First-principles data

crystal & space group & system & theory & remark & specific surface energy [J m⁻²] \\
\hline
(110)-oriented AlNiRuMn surface & F$\bar{4}$3m, No. 216 & d$_{slab}$ = 4.1 Å & hybrid DFT (HSE06) & doubtful: it includes the strain energy of another functional's geometry & 2.0 \\
(001)-oriented PdY$_2$Ge surface & P2$_1$/m, No. 11 & d$_{slab}$ = 14.5 Å & DFT (PBEsol) & - & 1.3 \\
(100)-oriented In$_4$S$_3$Se$_3$ surface & C2, No. 5 & d$_{slab}$ = 4.9 Å & DFT (r2SCAN) & - & 0.4 \\
(11$\bar{2}$0)-oriented Cu$_3$PtCo$_3$ surface & R3m, No. 160 & d$_{slab}$ = 6.4 Å & DFT (PBEsol) & - & 2.2 \\
(10$\bar{1}$0)-oriented Pt$_2$CoO$_6$ surface & P$\bar{3}$1m, No. 162 & d$_{slab}$ = 13.2 Å & DFT (PBEsol) & doubtful & 2.3 \\
(010)-oriented Ag$_2$SbTe$_2$Se surface & Cmc2$_1$, No. 36 & d$_{slab}$ = 10.8 Å & DFT (r2SCAN) & - & 0.1 \\
(010)-oriented Sn$_2$Ni$_3$CuAu surface & Cm, No. 8 & d$_{slab}$ = 7.8 Å & PET-OMat-S (machine-learned potential) & - & 1.1 \\
(110)-oriented Y$_3$Te$_2$Se surface & I4/mmm, No. 139 & d$_{slab}$ = 8.9 Å & hybrid DFT (HSE06) & doubtful: it includes the strain energy of another functional's geometry & 0.4 \\
(101)-oriented Ni$_5$Pt surface & P4/mmm, No. 123 & d$_{slab}$ = 12.5 Å & DFT (r2SCAN) & - & 2.1 \\
Hf2Zr3N4 & P-3m1 & (10-11) surface, 8.2 Å film & MACE-MPA-0 (machine-learned potential) & - & 2.1 \\
(11$\bar{2}$0)-oriented TaScN$_2$ surface & P6$_3$/mmc, No. 194 & d$_{slab}$ = 4.6 Å & DFT (r2SCAN) & - & 3.0 \\
(11$\bar{2}$0)-oriented Al$_4$CuAg$_2$Ir surface & P3m1, No. 156 & d$_{slab}$ = 6.3 Å & PET-OMat-S (machine-learned potential) & doubtful: the cells may differ in a second way, such as a distortion that only some of them made, so their differences needn't come from the stated change & 1.1 \\
(010)-oriented GaPdMg surface & Pnma, No. 62 & d$_{slab}$ = 6.3 Å & DFT (r2SCAN) & - & 1.2 \\
(001)-oriented ZnAg$_6$Au$_5$ surface & Immm, No. 71 & d$_{slab}$ = 12.0 Å & DFT (PBEsol) & - & 1.1 \\
(111)-oriented Cs$_2$PoI$_6$ surface & Fm$\bar{3}$m, No. 225 & d$_{slab}$ = 6.8 Å & GAM & - & 0.1 \\
(101)-oriented ZnFeTa$_4$ surface & P4/mcc, No. 124 & d$_{slab}$ = 7.8 Å & DFT (PBEsol) & - & 2.8 \\